Simulation summary

1. amorphous-phase Ga2O3, Ga atom (bonded to 4 O; 3.86 Å from the defect) at an O vacancy (charge 0; the missing O was bonded to 3 Ga; nearest metals Ga at 1.4 Å, Ga at 1.5 Å, Ga at 2.3 Å, Ga at 3.3 Å and Ga at 3.3 Å): HSE06 on r²SCAN geometries (remark: such values missed their lab check; a learned potential made the glass) quadrupole coupling C_Q of ⁷¹Ga -20.7 MHz
2. amorphous indium-gallium oxide (1:2 In:Ga), Ga atom (neighbours O at 1.84, 1.86, 2.08 and 2.18 Å; H at 1.54 Å; nearest metal Ga at 3.08 Å; 1.54 Å from the defect) at an O vacancy with two H 3.5 and 4.1 Å away (charge 0; as two H on metals; the missing O was bonded to 1 In and 2 Ga; the metals nearest to the vacant site are Ga at 2.0 Å, In at 2.0 Å, Ga at 2.3 Å, In at 3.0 Å and In at 3.5 Å): LAK on r²SCAN geometries (remark: such values missed their lab check; a learned potential made the glass) quadrupole coupling C_Q of ⁷¹Ga 30.1 MHz, field-gradient asymmetry η 0.22
3. amorphous Ga-Zn oxide (Ga:Zn = 5:1), Ga atom (bonded to 5 O; 3.69 Å from the defect) at an O vacancy (charge +2; the missing O was bonded to 3 Ga; nearest metals Ga at 1.9 Å, Ga at 2.2 Å, Ga at 2.3 Å, Ga at 3.0 Å and Ga at 3.5 Å): HSE06 on r²SCAN geometries (remark: such values missed their lab check; a learned potential made the glass) quadrupole coupling C_Q of ⁷¹Ga -17.8 MHz
4. amorphous indium-gallium oxide (1:5 In:Ga), Ga atom (bonded to 4 O; 3.39 Å from the defect) at an O vacancy holding two H (charge 0; as two H on metals; the missing O was bonded to 3 Ga; nearest metals Ga at 1.9 Å, Ga at 2.0 Å, Ga at 2.1 Å, Ga at 3.7 Å and Ga at 3.9 Å): r2SCAN (remark: such values missed their lab check; a learned potential made the glass) quadrupole coupling C_Q of ⁷¹Ga 19.7 MHz, field-gradient asymmetry η 0.71
5. amorphous In-Ga-Zn oxide (In:Ga:Zn = 2:3:1), Ga atom (bonded to 5 O; 3.35 Å from the defect) at interstitial H (charge +1; as a hydroxyl; nearest metals Zn at 2.5 Å, In at 2.7 Å, Zn at 2.7 Å, In at 2.8 Å and Ga at 3.1 Å): HSE06 on r²SCAN geometries (remark: such values missed their lab check; a learned potential made the glass; includes a lasting rearrangement of the glass) quadrupole coupling C_Q of ⁷¹Ga -13.0 MHz
6. amorphous Ga-Zn oxide (Ga:Zn = 1:2), Ga atom (bonded to 5 O at 1.83 to 2.24 Å), defect-free, quenched sample 4: r²SCAN with semicore states (remark: such values missed their lab check; a learned potential made the glass) quadrupole coupling C_Q of ⁷¹Ga 23.1 MHz
7. amorphous In-Ga-Zn oxide (In:Ga:Zn = 1:4:1), Ga atom (bonded to 4 O at 1.81 to 1.92 Å), defect-free, quenched sample 6: LAK on r²SCAN geometries (remark: such values missed their lab check; a learned potential made the glass; the sign means little, as η is near 1) quadrupole coupling C_Q of ⁷¹Ga -17.1 MHz
8. amorphous In-Ga-Zn oxide (In:Ga:Zn = 2:1:1), Ga atom (bonded to 5 O; 3.94 Å from the defect) at an O vacancy (charge 0; the missing O was bonded to 2 In, 1 Ga and 1 Zn; nearest metals Ga at 2.2 Å, Zn at 2.2 Å, In at 2.3 Å, In at 2.6 Å and In at 3.0 Å): HSE06 on r²SCAN geometries (remark: such values missed their lab check; a learned potential made the glass; includes a lasting rearrangement of the glass) quadrupole coupling C_Q of ⁷¹Ga 10.1 MHz
9. amorphous gallium-zinc oxide (1:1 Ga:Zn), Ga atom (bonded to 4 O; 3.88 Å from the defect) at an O vacancy holding two H (charge 0; as two H on metals; the missing O was bonded to 2 Ga and 1 Zn; nearest metals Ga at 1.7 Å, Ga at 2.0 Å, Zn at 2.4 Å, Zn at 3.0 Å and Zn at 3.3 Å): r2SCAN (remark: such values missed their lab check; a learned potential made the glass) quadrupole coupling C_Q of ⁷¹Ga 14.5 MHz, field-gradient asymmetry η 0.70
10. amorphous Ga-Zn oxide (Ga:Zn = 2:1), Ga atom (bonded to 4 O; 2.60 Å from the defect) at interstitial H (charge -1; as a hydroxyl; nearest metals Zn at 2.4 Å, Ga at 2.4 Å, Ga at 2.4 Å, Zn at 2.5 Å and Ga at 2.6 Å): LAK on r²SCAN geometries (remark: such values missed their lab check; a learned potential made the glass; metals trap two of the electrons; includes a lasting rearrangement of the glass) quadrupole coupling C_Q of ⁷¹Ga -18.9 MHz
11. a-InGaZnO4 (cooling rate 270 K/ps), Ga atom (bonded to 4 O; 3.89 Å from the defect) at two interstitial H from a split H2 (charge 0; as one H on metal and a hydroxyl; the metals nearest to either H are Zn at 1.7 Å, In at 2.1 Å, Zn at 2.5 Å, Zn at 2.5 Å and In at 2.7 Å): LAK on r²SCAN geometries (remark: such values missed their lab check; a learned potential made the glass) quadrupole coupling C_Q of ⁷¹Ga -18.2 MHz
12. amorphous multicomponent oxide with In, Ga and Zn cations in a mole ratio of 1:3:2, Ga atom (bonded to 5 O; 2.36 Å from the defect) at an O vacancy holding one H (charge +1; as H on metal; the missing O was bonded to 1 Ga and 3 Zn; nearest metals Zn at 1.9 Å, Zn at 1.9 Å, Ga at 2.4 Å, Zn at 3.0 Å and Ga at 3.4 Å): LAK on r²SCAN geometries (remark: such values missed their lab check; a learned potential made the glass) quadrupole coupling C_Q of ⁷¹Ga 28.0 MHz